First-principles data

Within HSE06 ΔSCF on r²SCAN+rVV10 geometries, a surface Hf atom (bonded to 3 O and 4 F, and to O of the adsorbate; 2.1 Å below the adsorbate-free surface's top heavy atom) beside intact adsorbed HCOOH on fluorinated monoclinic HfO2(-111) with a surface F density of 18.3 × 10¹⁴ cm⁻² (areal coverage of 0.76 per square nanometer) (remark: its lab check passed, but had no case like this; the surface is metastable, as it has a lower form; a bond of the surface opens; less sure for a transition metal in a compound) is found to have a XPS chemical shift of Hf 4f7/2 from the substrate component of 1.11 eV.